Simulation summary

MS-B86bl predicts that ScPbIO6 in P312, No. 149 has a median optical transition energy E_med of 7.310 eV.